DFT results

Within GFN1-xTB (tight binding), Si2CGe (P-4m2) (-1% uniaxial strain parallel to [100]) is found to have a near-Fermi-level density of states (DOS, window half-width ≈ 0.2 eV) of 0.111 states/eV per atom, a strain energy of 0.903 meV per atom and a uniaxial normal stress (compression negative) of -1.692 GPa.

Within DFT-PBEsol, VFeCoGe (F-43m) is found to have a near-Fermi-level density of states (DOS, window half-width ≈ 0.2 eV) of 0.532 states/eV per atom, a mean Fermi speed of 1.872 10⁵ m/s, a spin polarization near E_F of 77.71 % and a highest spin moment of any atom of 1.101 μB.